crystal	space group	case	method	remark	result
cubic BiCa<sub>2</sub>O<sub>4</sub>	Fd-3m	(311) face, outermost layer O (out of 4 O), subsurface half a layer of Ca, 3 O (out of 4 O) and Bi	r2SCAN	-	E<sub>surf</sub> 0.72 J m-2
orthorhombic InRbCs<sub>2</sub>P<sub>2</sub>	Ibam	Ba dopant on a Rb site, optimal growth conditions for forming the defect	r2SCAN+rVV10 with HSE06 band edges	-	E<sub>form</sub> (E<sub>F</sub> at midgap) 0.33 eV
monoclinic Ti<sub>8</sub>C<sub>4</sub>O<sub>3</sub>	C2/m	(110) face, outermost layer half a layer of Ti, subsurface C<sub>2</sub>O, 4 Ti and C<sub>2</sub>O<sub>2</sub>	r2SCAN	-	vacuum work function 3.31 eV
3C-carborundum	F-43m	Al dopant on a Si site paired with an Al dopant on a Si site	r2SCAN	-	lowest energy found at a separation of 4.36 Å relative to the nearest-neighbor pair (charge state -2) -0.17 eV
trigonal Pb<sub>2</sub>BO<sub>3</sub>Br	P321	Se dopant on a Br site, optimal growth conditions for forming the defect	r2SCAN with HSE06 band edges	-	E<sub>form</sub> (E<sub>F</sub> at midgap) 0.44 eV
CoP3	Im-3	(110) surface, ending in half a plane of P over 2 P	r2SCAN	-	surface energy γ̄ (mean of top and bottom surfaces) 1.70 J m-2; mean direction-averaged surface stress (tensile positive) 0.1 N/m
BaZnO2	P3121	F on O's site	r2SCAN with HSE06 band edges	further charges may be stable	unpaired electron count at charge +1 0.00; unpaired electron count at charge 0 1
Sr2Cu2HfS5	C2/m	(31-1) surface, ending in Cu over SrS, from the bulk band edges	HSE06	-	IP 4.46 eV
RbCu2VS4	Ama2	Mg on Cu's site, site 4a at 0 0 0.26, in the growth that favours it most	r2SCAN with HSE06 band edges	-	E<sub>form</sub> (E<sub>F</sub> at midgap) 1.15 eV
diamond cubic Si	Fd-3m	Ge on Si's site next to interstitial Si	HSE06	-	M<sub>tot</sub> (q = +2) 0 μ_B; M<sub>tot</sub> (q = 0) 0 μ_B; M<sub>tot</sub> (q = -1) 1 μ_B
chalcopyrite AgInSe2	I-42d	Se on In's site	r2SCAN+rVV10 with HSE06 band edges	-	E(+1/0) - E<sub>VBM</sub> 0.39 eV; E<sub>CBM</sub> - E(+1/0) 0.55 eV; E(0/-1) - E<sub>VBM</sub> 0.71 eV; E<sub>CBM</sub> - E(0/-1) 0.22 eV
monoclinic WFe<sub>2</sub>Sr<sub>3</sub>O<sub>9</sub>	C2/m	(100) face, outermost layer O, subsurface O	r2SCAN+U	-	outward relaxation of surface O atoms relative to the slab center -0.14 Å
ZB indium monophosphide	-	P vacancy defect paired with a S dopant on a P site	HSE06	-	binding energy for Fermi energy at the valence band edge (positive if bound) -0.66 eV; binding energy for Fermi energy at mid-gap (positive if bound) -0.09 eV
monoclinic CuBiO<sub>2</sub>	P2<sub>1</sub>/m	Pb dopant on a Bi site, optimal growth conditions for forming the defect	r2SCAN+rVV10 with HSE06 band edges	-	formation energy at the VBM for charge state 0 1.28 eV; formation energy at the VBM for charge state -1 1.32 eV
monoclinic WGaSr<sub>2</sub>O<sub>6</sub>	P2<sub>1</sub>/c	(10-2) face, outermost layer half a layer of Ga, subsurface O, from the bulk band edges	HSE06	-	IP 3.78 eV
rhombohedral AgBS<sub>2</sub>	R3c	P dopant on a S site, Wyckoff site 18b, x = 0.13, y = 0.02, z = 0.12	HSE06	further charges may be stable	E(0/-1) - E<sub>VBM</sub> 0.82 eV; E<sub>CBM</sub> - E(0/-1) 2.22 eV